Si(100)-(2×1), with one H on each dimer atom, etch step (*Si)2(*SiH)SiF + HF(g) + H2O(g) → (*Si)2SiF2 + *SiH2 + H2O(g) (HF breaking the Si-Si dimer bond, with H2O as the proton's relay; biaxially strained by +2%), 1.23 nm² cell by r2SCAN+rVV10 (remark: the saddle covers only part of the step) → Si-F distance at the transition state (a bond that the reaction forms) 1.67 Å, O-H distance at the transition state (a bond that the reaction forms) 1.01 Å, Si-H distance at the transition state (a bond that the reaction forms) 2.10 Å, scissile F–H bond length in the transition structure 1.52 Å, scissile O–H bond length in the transition structure 1.05 Å, TS bond distance of the Si–Si bond cleaved in the reaction 3.34 Å
α-quartz SiO2(0001) with 9.7 F per nm², etch step (*O)2SiF2 + ClF3(g) → (*O)SiF3 + *OClF2 (ClF3 breaking the Si-O back bond), in-plane supercell area: 1.44 nm2 by r2SCAN+rVV10 → interatomic Si-F distance in the activated complex (bond made by the reaction) 1.69 Å, interatomic O-Cl distance in the activated complex (bond made by the reaction) 2.16 Å, F-Cl separation at the saddle point (bond broken in the reaction) 2.30 Å, Si-O separation at the saddle point (bond broken in the reaction) 1.80 Å, ω_imag at the TS, lower bound on its absolute value 58 cm⁻¹